DFT results

beta-plumbous fluoride, +4.5% shear strain between [110] and [001] by DFT-r2SCAN => lowest optical phonon frequency at Γ (imaginary shown as negative) 94.10 1/cm, mean clamped-ion dielectric constant 3.178, zero-frequency electronic refractive index (directional average) 1.783 [measured: unstrained PbF2 (fluorite, Fm-3m): electronic permittivity = 2.9 (approximate value); unstrained PbF2 (β, Fm-3m): refractive index = 1.7545 (at 706.52 nm, 291.65 K)]
Al4Te2SeS (P3m1), -1.5% biaxial strain in the (0001) plane by PBE+D3(BJ) => lowest optical phonon frequency at Γ (imaginary shown as negative) 21.35 1/cm
hexagonal molybdenum(IV) telluride, at 1.5 GPa by r2SCAN+rVV10 => lowest optical phonon frequency at Γ (imaginary shown as negative) 28.76 1/cm
SnSi11 (R3) by DFT-r2SCAN => lowest optical phonon frequency at Γ (imaginary shown as negative) 90.11 1/cm
Sc3Ga5N8 (P3m1) by DFT-PBE => lowest optical phonon frequency at Γ (imaginary shown as negative) 45.58 1/cm
MoWS4, nanosheet, -1% biaxial strain in its plane by GFN1-xTB (tight binding) => lowest optical phonon frequency at Γ (imaginary shown as negative) 119.2 1/cm
AlB3P4 (P-43m) by DFT-PBEsol => lowest optical phonon frequency at Γ (imaginary shown as negative) 207.6 1/cm
CuPt-ordered Ga2PAs, -1.5% biaxial strain in the (11-20) plane by DFT-PBEsol => lowest optical phonon frequency at Γ (imaginary shown as negative) 63.38 1/cm